Computed values

formula & symmetry & functional & volume [Å³/atom] \\
\hline
intermetallic PtGaAl$_{4}$ & I4$_{1}$/amd & DFT-r2SCAN & 18 \\